Simulation summary

compound, symmetry, system, functional, wavenumber of the lowest-lying q = 0 optical phonon at the HSE06 level (negative for an unstable mode) [cm^-1], HSE06 highest zone-center phonon frequency without the non-analytical correction [cm^-1], HSE06 frequency of the lowest cell-doubling zone-boundary mode (imaginary modes shown as negative) [cm^-1], HSE06 most negative phonon frequency (0 if no imaginary modes) [cm^-1], phonon ω_max (HSE06) [cm^-1], ⟨ω_ph⟩ (HSE06) [cm^-1]
Cu1 K1 S2, "Cmcm, orthorhombic", element: Cu, harmonic phonons in HSE06 (as a correction to r²SCAN's), 30, 411, 25, 0, 418, 186